Formula	Case	Functional	Remark	Result
bare TiN(100) slab	reaction RuCp2 → C10H9Ru* + H* (by C-H scission, on the surface's metal atoms; RuCp2 = bis(cyclopentadienyl)ruthenium) at a full inhibitor layer of trimethoxy(propyl)silane (bound by Si(nPr)(OMe)3 → SiC5H13O2* + CH3O*; 1.7 per nm²), less one molecule per cell,, 1.78 nm² cell, gas at 10 Pa	transition-state theory on optB88-vdW//r²SCAN+rVV10	not checked against measurements; from a constrained structure, not a true saddle; with estimated vibrations	Arrhenius parameter Ea for the rate constant from the adsorbed state at 250 °C 0.59 eV; log10 of the surface reaction rate constant relative to the adsorbed state, k in s⁻¹, T = 250 °C 7.0; log10 of the fraction of impinging molecules that react at 250 °C -0.8
a-SiO₂ (4.1 OH/nm²)	reaction O-H* + SiH2(NEt2)2 → O-SiH2(NEt2)* + HNEt2 (SiH2(NEt2)2 = bis(diethylamino)silane) at a full inhibitor layer of (dimethylamino)trimethylsilane (bound by SiMe3(NMe2) + H* → SiC3H9* + C2H7N; 2.8 per nm²), less one molecule per cell,, 1.45 nm² cell, gas at 10 Pa	transition-state theory on optB88-vdW//r²SCAN+rVV10	not checked against measurements; one patch of a glass that a learned potential made; the slab has a lower form; with estimated vibrations	Arrhenius parameter Ea for the rate constant from the adsorbed state at 250 °C 0.54 eV; log10 of the surface reaction rate constant relative to the adsorbed state, k in s⁻¹, T = 250 °C 6.0; log10 of the back-reaction rate constant in s⁻¹ at 250 °C 2.8; decadic logarithm of the rate constant for release of the gaseous product from the surface in s⁻¹ at 250 °C 12.4; log10 of the fraction of impinging molecules that react at 250 °C -4.3